First-principles data

S_Si near the interface of HfO2/SiO2 on Si0.75Ge0.25(001) strained to the lattice constant of Si, 2.5 Å into the Si0.75Ge0.25 from interface 1, the upper (001) face of Si0.75Ge0.25 against SiO2 by TASK (remark: one site in one model; includes a wider rearrangement of the stack; the same calculation in HSE06 missed its lab check) → defect transition level (+1/0) above EV of Si0.75Ge0.25 0.52 eV
amorphous In-Ga-Zn oxide (In:Ga:Zn = 3:2:1), Ga atom (neighbours O at 1.88, 1.91, 1.91 and 2.00 Å; H at 1.69 Å; nearest metal Zn at 2.91 Å; 1.69 Å from the defect) at interstitial H (charge -1; as H on metal; nearest metals Ga at 1.7 Å, In at 2.1 Å, In at 2.1 Å, In at 2.9 Å and Ga at 3.2 Å) by LAK on r2SCAN geometries (remark: such values missed their lab check; a learned potential made the glass; usually not the lowest form at this charge) → C_Q(⁷¹Ga) -16.9 MHz, asymmetry parameter η of the electric field gradient tensor 0.39